Computed values

We ran r2SCAN on a-Ga-Sn-Zn-O with an Ga:Sn:Zn atomic ratio of 1:2:4 (remark: a learned potential made the glass; not checked against measurements) and found that its share of linked metal-oxygen polyhedra that share a corner is 80 %, its share of linked metal-oxygen polyhedra that share an edge is 19 % and its share of linked metal-oxygen polyhedra that share a face is 0 %.